First-principles data

EAM (force field) run on Fe2Pt2Ni5 [C2/m], (001) surface, 6.2 Å film finished: E_surf = 2.21 J m⁻²
HSE run on KGaPo2 [#140], Pb(Ga) defect, sublattice concentration 1/8 (remark: doubtful) finished: M_tot per cell = 1 μB
GGA-PBEsol run on MnNi3 [I4/mmm] finished: N(E) within ~0.2 eV of E_F = 1.318 states/eV per atom, spin polarisation near the Fermi level = 11.72 %, maximum atom-resolved spin moment = 2.957 μB [observed: MnNi3 (Pm-3m): ordered moment = 3.15 μB (for Mn, atomically ordered alloy, approximate value)]
r²SCAN run on Sc2FeCo3 [#166], Ni(Fe) defect, sublattice concentration 1/4 finished: substitution energy E_sub = 0.01 eV
GGA-PBEsol run on Sr2Ni2Sn2N (010) [#12], 10.4 Å thick film finished: WF = 3.70 eV
GGA-PBEsol run on ordered InP0.375Sb0.625 [#160], V(In)× defect (site 8 of 8), 48-atom cell, μ_i = μ_i(pure element) (remark: doubtful: it relaxed to a cell whose proportions differ from the given one's by over 8%) finished: formation energy = 2.38 eV
DFT-LDA run on HfZr2Ag [P4/mmm], (110) surface, 11.1 Å film (remark: doubtful) finished: N(E) within ~0.2 eV of E_F = 1.281 states/eV per atom
MS0 run on A15 Nb3Ga [#223] finished: N(E) within ~0.4 eV of E_F = 1.167 states/eV per atom
GGA-PBEsol run on Ta2VO6 [C2/m], (010) surface, 3.7 Å film finished: E_vac − E_CBM = 3.80 eV
HSE run on Sr3Cu2O5 [Immm], (010) surface, 7.8 Å film finished: theoretical minimum direct band gap = 0.886 eV
HSE run on Rh2WO6 [P42/mnm], V substituting for W, 1 in 4 (remark: doubtful: the run may have ended in a false, metastable or unconverged electronic or spin state) finished: N(E) within ~0.4 eV of E_F = 0.199 states/eV per atom
r²SCAN run on CrMoAs2 [Pmc21], (110) surface, 8.7 Å film (remark: doubtful) finished: N(E) within ~0.2 eV of E_F = 0.533 states/eV per atom, spin polarisation near the Fermi level = 36.17 %, maximum atom-resolved spin moment = 2.678 μB
PET-OMat-S+D3(BJ) (machine-learned potential) run on Ga5Al3As2Sb6 [Pm], neutral Al vacancy (next to 2 As and 2 Sb), 32-atom cell, from the pure elements finished: formation energy = 2.49 eV
MACE-MPA-0 (machine-learned potential) run on TiCoNiGa [#216] (remark: without LO-TO splitting) finished: highest phonon wavenumber at q = 0 (without LO–TO splitting) = 226 cm⁻¹
rev-vdW-DF2 run on AuZn4Ga [#123], Ge(Ga) defect, sublattice concentration 1/4 (remark: doubtful: it includes the strain energy of another functional's geometry) finished: substitution energy E_sub = 0.34 eV
r²SCAN run on Co3Si7 [#229], In(Si) defect (4-fold site), sublattice concentration 1/28 (remark: doubtful) finished: substitution energy E_sub = 0.77 eV
HSEsol run on MgLaPtGe2 [#119], La(Mg)× defect, 25-site supercell finished: N(E) within ~0.4 eV of E_F = 0.222 states/eV per atom
HSE run on Mo2As3 (100) [#11], 12.0 Å thick film (remark: doubtful: it includes the strain energy of another functional's geometry) finished: E_surf = 0.92 J m⁻²
PET-OMat-S+D3(BJ) (machine-learned potential) run on Al2Ga4Te3S3 [#8] finished: bulk modulus B_0 = 26 GPa
HISS run on Sc6Cd5Si [#65] finished: N(E) within ~0.4 eV of E_F = 0.486 states/eV per atom
MS1 run on β-vanadium(V) oxide finished: effective mass of electrons = 1.13 mₑ
N12 run on CsRbPdH2 [#63] finished: harmonic mean of the directional hole effective masses = 2.989 mₑ, maximum zone-centre vibrational frequency of the computational cell = 1641 cm⁻¹, ΔE_mix vs. I4/mmm Cs2PdH2 and I4/mmm Rb2PdH2 = 5.073 meV per atom
MS1 run on Li2CaHfF8 [#82], V(F)× defect (next to 1 Li), 24-atom cell, μ_i = μ_i(pure element) (remark: doubtful: it includes the strain energy of another functional's geometry) finished: formation energy = 6.45 eV
Stillinger-Weber (force field) run on Cd5ZnS2Se4 [P31m], (10-10) surface, 6.3 Å film finished: E_surf = 0.85 J m⁻²
SevenNet-0 (machine-learned potential) run on LiPdH [#123], V(Li)× defect, 48-atom cell, μ_i = μ_i(pure element) finished: formation energy = 1.02 eV
r²SCAN run on Y4Rh3Pt [#123], Al(Pt) defect, sublattice concentration 1/4 finished: cell length a = 4.853 Å, unit cell dimension c = 6.924 Å, average bond length at the dopant site (8 nearest neighbors) = 3.041 Å, relative variation of the volume per atom = 0.741 %
r²SCAN run on Cu2CdSiS2Se2 [#42], I(Se) defect, sublattice concentration 1/8 finished: cell length a = 8.084 Å, length of lattice vector b = 7.966 Å, unit cell dimension c = 10.54 Å, average bond length at the dopant site (4 nearest neighbors) = 2.854 Å, relative variation of the volume per atom = 2.563 %
SCAN+rVV10 run on KGaSe2 (001) [#15], 21.4 Å thick film (remark: doubtful: it includes the strain energy of another functional's geometry) finished: E_surf = 0.40 J m⁻²
r²SCAN run on PtV2Te6, Cl(Te) defect (next to 1 Pt and 2 V) in a sheet, sublattice concentration 1/18 finished: cell length a = 3.747 Å, length of lattice vector b = 19.64 Å, thickness d from the bottommost to the topmost atom = 3.737 Å, average bond length at the dopant site (3 nearest neighbors) = 2.580 Å, relative change in area per atom = 0.093 %
GGA-PBEsol run on Y5Ge3 [#69], In(Ge) defect (9-fold site), sublattice concentration 1/12 finished: substitution energy E_sub = 1.28 eV
HSE run on Ba3TaSn2O9 [#123], Ba(i)× defect, 30-atom cell, μ_i = μ_i(pure element) (remark: doubtful: it includes the strain energy of another functional's geometry) finished: formation energy = 10.83 eV
HSE run on Sr4ZnIn3 (110) [#123], 5.6 Å thick film finished: theoretical band-gap energy = 0.00 eV